Computed values

Calculations on a defect pair of a Te vacancy and a Na substitutional on Cd in zinc-blende CdTe (charge -1, atom: Na with 3 Te at 3.04 to 3.07 Å and 2 Cd at 3.53 Å, part of the defect) with r2SCAN ΔSCF (remark: such values missed their lab check, which had only other elements) yield a Na 1s core-level binding energy shift relative to substitutional Na on the Cd site in charge state -1 of 0.92 eV, an initial-state Na 1s binding-energy shift with respect to the Na_Cd defect with charge -1 of 0.89 eV and a final-state component of the Na 1s CLS (vs. Na_Cd with q = -1) of 0.03 eV.

Calculations on Na on Zn's site next to S on O's site in wurtzite ZnO in P63mc (charge +1, atom: Na with 5 O at 2.16 to 2.72 Å, 3 Zn at 2.61 to 2.79 Å and 1 S at 2.68 Å, part of the defect) with PBEsol ΔSCF on r2SCAN geometries (remark: such values missed their lab check, which had only other elements) yield a Na 1s core-level binding energy shift relative to substitutional Na on the Zn site in charge state -1 of 1.57 eV.

With HSE06 ΔSCF on r2SCAN geometries, we obtain for a defect pair of a Na substitutional on Zn and an Al substitutional on Zn in cubic ZnS (charge 0, atom: Na with 4 S at 2.54 to 2.58 Å, part of the defect) (remark: such values missed their lab check, which had only other elements) a Na 1s core-level binding energy shift relative to substitutional Na on the Zn site in charge state -1 of 0.48 eV.